Computed values

At the LAK level, LuCu₂ (space group #74) (remark: not checked against measurements) shows a Fermi surface area summed over both spins of 27.1 Å⁻², a mean Fermi velocity of 6.04 ×10⁵ m/s and a density of states at the Fermi level of 0.525 states/(eV atom).

At the RPBE level, Lu₂Ni₂Al (space group #71) (remark: not checked against measurements) shows a Fermi surface area summed over both spins of 22.8 Å⁻², a mean Fermi velocity of 4.80 ×10⁵ m/s and a density of states at the Fermi level of 0.603 states/(eV atom).

According to HSE06, monoclinic CoGe (remark: not checked against measurements; this method has a lower state, which isn't used) has a Fermi surface area summed over both spins of 25.0 Å⁻², a mean Fermi velocity of 7.03 ×10⁵ m/s and a density of states at the Fermi level of 0.298 states/(eV atom).